compound, symmetry, functional, cell volume per atom [Å^3/atom]
CaZnAsCl, R-3m, HSE06+D3, 24
Cd₃SSeTe, Imm2, DFT (r2SCAN), 30